First-principles data

r²SCAN+rVV10 run on polar o-HfO2 with 6.25% of the cations replaced by Nd and 1.56% of the O sites left vacant as compensation, (111) film, +2% biaxial strain, one Hf30Nd2O63 SQS, lowest-barrier unconstrained switching path found, 32 f.u. (remark: 4f levels left out) finished: volume per cation at the transition state = 34.17 Å³, calculated band gap (at the transition state) = 3.99 eV
r²SCAN+rVV10 run on sphalerite-type AlN with Mg and Ge occupying 8.33% and 8.33% of the cation sublattice, respectively, fully relaxed Al40Mg4Ge4N48 supercell, one special quasi-random structure finished: unit-cell volume per cation site = 21.22 Å³
r²SCAN+rVV10 run on polar orthorhombic (Pca21) ZrO2 with In on 6.25% of the cation sites and compensating vacancies on 1.56% of the O sites, (111) film at 0% biaxial strain, one quasi-random Zr30In2O63 cell, uniform polarization reversal with the polar and spacer layers swapping roles finished: volume per cation at the transition state = 34.06 Å³, calculated band gap (at the transition state) = 4.05 eV
r²SCAN+rVV10 run on Li+Ga co-substituted rocksalt ZnO (cation-site fractions: 25% Li, 25% Ga), fully relaxed Zn24Li12Ga12O48 supercell, one special quasi-random structure finished: unit-cell volume per cation site = 18.44 Å³
r²SCAN+rVV10 run on w-ZnO with Na at 4.17% of the metal sites and charge-balancing vacancies at 2.08% of the O sites, cell relaxed to zero stress, single Zn46Na2O47 SQS, all units switched together via the layered hexagonal phase finished: volume per cation at the transition state = 22.62 Å³, lattice parameter ratio c/a of the transition-state structure = 1.302, calculated band gap (at the transition state) = 1.25 eV
r²SCAN+rVV10 run on wurtzite-phase AlN in which 12.5% of the cations are replaced by magnesium and 12.5% by hafnium, with every second basal cation layer left undoped, stress-free Al36Mg6Hf6N48 supercell, coherent polarization reversal via the layered hexagonal structure finished: volume per cation at the transition state = 21.26 Å³, lattice parameter ratio c/a of the transition-state structure = 1.293, calculated band gap (at the transition state) = 2.07 eV
r²SCAN+rVV10 run on polar o-HfO2 with 6.25% of the cations replaced by Mg and 3.12% of the O sites left vacant as compensation, (001) layer under equibiaxial strain of -2%, one Hf30Mg2O62 special quasi-random cell, domain-wall-free switching with interchange of spacer and polar sublayers finished: volume per cation at the transition state = 32.09 Å³, calculated band gap (at the transition state) = 4.51 eV
r²SCAN+rVV10 run on orthorhombic Pca2_1 HfO2:Sr (3.12% of cation sites) with compensating vacancies on 1.56% and additional uncompensated vacancies on 1.56% of the O sites, cell relaxed to zero stress, single Hf31SrO62 SQS, all units switched together via the tetragonal structure (remark: the tetragonal structure is distorted) finished: volume per cation at the transition state = 33.51 Å³, calculated band gap (at the transition state) = 1.89 eV
r²SCAN+rVV10 run on polar orthorhombic (Pca21) ZrO2 with Gd on 12.5% of the cation sites and F on 6.25% of the anion sites, stress-free, one quasi-random Zr28Gd4O60F4 cell, uniform polarization reversal with the polar and spacer layers swapping roles (remark: 4f levels left out) finished: volume per cation at the transition state = 35.15 Å³, calculated band gap (at the transition state) = 4.35 eV
r²SCAN+rVV10 run on polar orthorhombic (Pca21) HfO2 with Ba on 3.12% of the cation sites and Ta on 6.25% of the cation sites, zero external stress, single Hf29Ta2BaO64 SQS cell, concerted ferroelectric switching by O migration across the cation layers via Pbcm finished: volume per cation at the transition state = 32.87 Å³, calculated band gap (at the transition state) = 3.98 eV
r²SCAN+rVV10 run on antipolar Pbca phase of ZrO2 with Pr substituted on 12.5% of the cation sites and 3.12% of the O sites vacant for charge compensation, fully relaxed Zr28Pr4O62 supercell, one special quasi-random structure finished: unit-cell volume per cation site = 34.88 Å³
r²SCAN+rVV10 run on Sr+Hf co-substituted rocksalt AlN (cation-site fractions: 4.17% Sr, 4.17% Hf), fully relaxed Al44Sr2Hf2N48 supercell, one special quasi-random structure finished: unit-cell volume per cation site = 17.60 Å³
r²SCAN+rVV10 run on antipolar Pbca phase of HfO2 with Gd substituted on 6.25% of the cation sites and 1.56% of the O sites vacant for charge compensation, Hf30Gd2O63 SQS supercell, one configuration, matched to the polar phase's (001) plane at -1% biaxial strain, own lowest-energy orientation finished: unit-cell volume per cation site = 33.08 Å³, mean in-plane stress (tensile positive) = -3.8 GPa
r²SCAN+rVV10 run on Zn/Ge co-substituted wurtzite AlN with cation-site fractions of 25% Zn and 25% Ge, stress-free, single Al24Zn12Ge12N48 special quasirandom structure, lowest-barrier path found without constraints for polarization reversal in 48 formula units finished: volume per cation at the transition state = 22.15 Å³, lattice parameter ratio c/a of the transition-state structure = 1.626, calculated band gap (at the transition state) = 1.76 eV
r²SCAN+rVV10 run on Mg/Ti co-substituted wurtzite AlN with cation-site fractions of 8.33% Mg and 8.33% Ti, (0001) film, -2% biaxial strain, one Al40Mg4Ti4N48 SQS, lowest-barrier unconstrained switching path found, 48 f.u. finished: volume per cation at the transition state = 21.20 Å³, lattice parameter ratio c/a of the transition-state structure = 1.669, calculated band gap (at the transition state) = 2.29 eV
r²SCAN+rVV10 run on layered hexagonal polymorph of Al0.67Sc0.33N (kept unbuckled) containing 8.33% silicon in its cation sublattice and 8.33% carbon in its anion sublattice, fully relaxed Al28Sc16Si4C4N44 supercell, one special quasi-random structure finished: unit-cell volume per cation site = 21.84 Å³, axial ratio c/a = 1.268
r²SCAN+rVV10 run on layered-hexagonal Al0.75Sc0.25N (constrained flat) with O at a 6.25% anion-site fraction and cation vacancies at a 2.08% cation-site fraction for charge balance, pinned to the wurtzite polymorph's (0001) surface mesh, biaxial in-plane strain of +3%, cation disorder from a single Al35Sc12N45O3 SQS finished: unit-cell volume per cation site = 20.63 Å³, axial ratio c/a = 1.304, mean in-plane stress (tensile positive) = -10.1 GPa
r²SCAN+rVV10 run on polar orthorhombic (Pca21) ZrO2 with S on 1.56% of the anion sites, uniform P → −P switching, polar ↔ spacer layer conversion, unstressed Zr32O63S cell (remark: the band's highest image may be no saddle) finished: volume per cation at the transition state = 34.54 Å³, calculated band gap (at the transition state) = 3.92 eV
r²SCAN+rVV10 run on polar orthorhombic (Pca21) ZrO2 with Al on 3.12% of the cation sites and V on 3.12% of the cation sites, cell relaxed to zero stress, single Zr30AlVO64 SQS, all units switched together via the tetragonal structure finished: volume per cation at the transition state = 33.91 Å³, calculated band gap (at the transition state) = 2.52 eV
r²SCAN+rVV10 run on polar o-HfO2 with 12.5% of the cations replaced by Y and 3.12% of the O sites left vacant as compensation, (111) film, in-plane biaxial strain -2%, a single quasi-random Hf28Y4O62 configuration finished: unit-cell volume per cation site = 33.24 Å³, ⟨δ_polar⟩ of the anions from fluorite sites = 0.239 Å, mean in-plane stress (tensile positive) = -6.3 GPa
r²SCAN+rVV10 run on polar orthorhombic (Pca21) ZrO2 with La on 6.25% of the cation sites and Ta on 6.25% of the cation sites, (001) film with ε_xx = ε_yy = 0% in the film plane, one Zr28La2Ta2O64 SQS supercell, homogeneous reversal via space group Pbcm, O atoms traversing the cation planes finished: volume per cation at the transition state = 33.80 Å³, calculated band gap (at the transition state) = 4.13 eV
r²SCAN+rVV10 run on Li+Ta co-substituted rocksalt GaN (cation-site fractions: 16.7% Li, 16.7% Ta), fully relaxed Ga32Li8Ta8N48 supercell, one special quasi-random structure finished: unit-cell volume per cation site = 19.39 Å³
r²SCAN+rVV10 run on antipolar Pbca phase of Hf0.5Zr0.5O2 with Mg substituted on 6.25% of the cation sites and 3.12% of the O sites vacant for charge compensation, Hf15Zr15Mg2O62 SQS supercell, one configuration, matched to the polar phase's (001) plane at +2% biaxial strain, own lowest-energy orientation finished: unit-cell volume per cation site = 33.86 Å³, mean in-plane stress (tensile positive) = 6.3 GPa
r²SCAN+rVV10 run on Hf0.75Zr0.25O2, tetragonal, S.G. P42/nmc, 3.12% of cation sites occupied by Si, fully relaxed Hf23Zr8SiO64 supercell, one special quasi-random structure (remark: the tetragonal cell is distorted, and is tetragonal only on average; the atoms moved further after the cell was relaxed, which leaves some stress) finished: unit-cell volume per cation site = 33.04 Å³
r²SCAN+rVV10 run on polar orthorhombic (Pca21) HfO2 with Al on 6.25% of the cation sites and W on 3.12% of the cation sites, cell relaxed to zero stress, single Hf29Al2WO64 SQS, all units switched together via the tetragonal structure (remark: the tetragonal structure is distorted) finished: volume per cation at the transition state = 33.21 Å³, calculated band gap (at the transition state) = 3.17 eV
r²SCAN+rVV10 run on (Zn, O)-codoped rock-salt Al0.67Sc0.33N with 8.33% of the cations replaced by Zn and 8.33% of the anions by O, fully relaxed Al28Sc16Zn4N44O4 supercell, one special quasi-random structure finished: unit-cell volume per cation site = 18.99 Å³
r²SCAN+rVV10 run on Hf0.5Zr0.5O2, tetragonal, S.G. P42/nmc, 12.5% of cation sites occupied by Ti, Hf14Zr14Ti4O64 SQS supercell, one configuration, matched to the polar phase's (111) plane at +2% biaxial strain, own lowest-energy orientation (remark: the tetragonal cell is distorted, and is tetragonal only on average) finished: unit-cell volume per cation site = 33.62 Å³, mean in-plane stress (tensile positive) = 0.8 GPa
r²SCAN+rVV10 run on polar orthorhombic (Pca21) ZrO2 with Y on 3.12% of the cation sites and H on 1.56% of the anion sites, stress-free, one quasi-random Zr31YO63H cell, uniform polarization reversal through the tetragonal structure finished: volume per cation at the transition state = 34.08 Å³, calculated band gap (at the transition state) = 4.62 eV
r²SCAN+rVV10 run on antipolar Pbca phase of Hf0.5Zr0.5O2 with Tb substituted on 18.8% of the cation sites and 4.69% of the O sites vacant for charge compensation, fully relaxed Hf13Zr13Tb6O61 supercell, one special quasi-random structure (remark: the antipolar phase is strongly distorted; a more distorted form of the stress-free antipolar phase is lower) finished: unit-cell volume per cation site = 34.41 Å³
r²SCAN+rVV10 run on Na/In co-substituted wurtzite ZnO with cation-site fractions of 25% Na and 25% In, fully relaxed Zn24Na12In12O48 supercell, one special quasi-random structure finished: unit-cell volume per cation site = 26.05 Å³, axial ratio c/a = 1.452, average internal structural parameter u = 0.4152
r²SCAN+rVV10 run on zincblende Al0.67Sc0.33N with 2.08% of the anion sites occupied by P, fully relaxed Al32Sc16PN47 supercell, one special quasi-random structure finished: unit-cell volume per cation site = 23.58 Å³